Calculated properties

We ran r2SCAN on Ba3P2O2Se6 [P-3m1, no. 164] and found that its volume is 28.2 Å³/atom.
We ran HSE12 on Mn2PtGe [P4/mmm, no. 123] (-1.2% axial strain in the [100] direction) and found that its lowest optical phonon at the zone centre (negative if imaginary) is 90.34 cm⁻¹.
We ran r2SCAN on YScAu2O6 [P2/m, no. 10] (remark: without LO-TO splitting) and found that its highest zone-center phonon is 768 cm-1.
When Sr2CaSSe2 [C2/c, no. 15] is calculated with r2SCAN, the static dielectric constant is 11.3.